Simulation summary

At the r²SCAN level, the (010) surface plane of lead iron bismuth oxide Pb2FeBiO6 (space group C2/m, no. 12) (11.3 Å thick film) (remark: not the ground state) shows a largest on-site spin moment of 2.330 μB.